Calculated properties

1. tetragonal Sr3Hg2 (P4/mbm, no. 127), wavelength: 555, thickness: 10: PBEsol, for the best-conducting or the mean polarisation energy of the lowest plasmon for the best-conducting or the mean polarisation 3.86 eV
2. Ti5CuGa3 (P63/mcm), wavelength: 555, thickness: 200: PBEsol, for the best-conducting or the mean polarisation (remark: above a zero of ε1 at 1.77 eV that is too damped to count) energy of the lowest plasmon for the best-conducting or the mean polarisation 16.33 eV
3. hexagonal UCoSn (P-62m, no. 189): r2SCAN, for the best-conducting or the mean polarisation (remark: above a zero of ε1 at 0.33 eV that is too damped to count) energy of the lowest plasmon for the best-conducting or the mean polarisation 15.32 eV
4. trigonal HgSbAs (P3m1, no. 156): r2SCAN, for the best-conducting or the mean polarisation (remark: above a zero of ε1 at 1.26 eV that is too damped to count) energy of the lowest plasmon for the best-conducting or the mean polarisation 14.59 eV
5. hexagonal Ti5Sn3O (P63/mcm, no. 193): r2SCAN, for the best-conducting or the mean polarisation (remark: above a zero of ε1 at 0.84 eV that is too damped to count) energy of the lowest plasmon for the best-conducting or the mean polarisation 16.06 eV
6. monoclinic Mg5Pd2In4 (P21/c, no. 14): r2SCAN, for the best-conducting or the mean polarisation energy of the lowest plasmon for the best-conducting or the mean polarisation 11.51 eV
7. rhombohedral Y3Th2 (R-3m, no. 166): r2SCAN, for the best-conducting or the mean polarisation energy of the lowest plasmon for the best-conducting or the mean polarisation 12.54 eV
8. orthorhombic YCoSn (Pnma, no. 62): r2SCAN, for the best-conducting or the mean polarisation (remark: above a zero of ε1 at 0.23 eV that is too damped to count) energy of the lowest plasmon for the best-conducting or the mean polarisation 14.34 eV
9. rhombohedral Pm2SCl2 (R-3m, no. 166): r2SCAN, for the best-conducting or the mean polarisation (remark: above a zero of ε1 at 2.43 eV that is too damped to count) energy of the lowest plasmon for the best-conducting or the mean polarisation 3.25 eV
10. cubic In5Se8 (F-43m, no. 216): r2SCAN+rVV10, for the best-conducting or the mean polarisation (remark: above a zero of ε1 at 0.83 eV that is too damped to count) energy of the lowest plasmon for the best-conducting or the mean polarisation 15.97 eV
11. Fe5Al6 (Immm): r2SCAN, for the best-conducting or the mean polarisation (remark: above a zero of ε1 at 1.74 eV that is too damped to count) energy of the lowest plasmon for the best-conducting or the mean polarisation 18.14 eV
12. trigonal Ba6Ti7Ta9O42 (P3, no. 143), wavelength: 633, thickness: 10: r2SCAN, for the best-conducting or the mean polarisation energy of the lowest plasmon for the best-conducting or the mean polarisation 0.61 eV